* Ba3Ti2O6 [No. 139]: r²SCAN volume 16 Å³/atom
* CaBiScSe4 [No. 10]: r2SCAN+rVV10 bulk modulus 48 GPa
* K2CN2 [C2/m]: HSE06 calculated band gap 4.6 eV
* Mg2Si2AsP3 [No. 5]: QSGW with the vertex band gap by QSGW with the vertex 2.24 eV, least direct gap by QSGW with the vertex 2.24 eV
* Li8Au [No. 139]: r²SCAN formation energy -0.2 eV/atom
* Hg3ZnS4 [No. 215]: HSE06 calculated least direct gap 1.04 eV, calculated band gap with spin-orbit coupling 1.04 eV
* cubic perovskite BaNbO3 [No. 221], neutral missing oxygen atom: r²SCAN change of the net moment by a vacancy 0.00 μB
* Y3PtGe2 [No. 62]: r²SCAN density 7.16 g/cm³, energy above competing phases 39 meV/atom, cohesive energy 5.39 eV/atom, states at Fermi level 0.48 per eV per atom
* Th2Cu2Tl [Cmmm]: r²SCAN formation energy -0.2 eV/atom
* Hf2Rh3In2 [R-3m], neutral Hf vacancy, Hf-rich: r²SCAN formation energy 3.3 eV
* LiNiSbO4(110) surface [No. 91], slab: large: the study of adsorption in HSE06 (starting from r2SCAN's structures) adsorption energy of OH by HSE06 0.69 eV
* Tl5I2Cl3(001) surface [No. 12]: r2SCAN+rVV10 (remark: about 0.5 eV less on a face of like energy) semilocal electron affinity 3.09 eV, semilocal ionisation energy 5.44 eV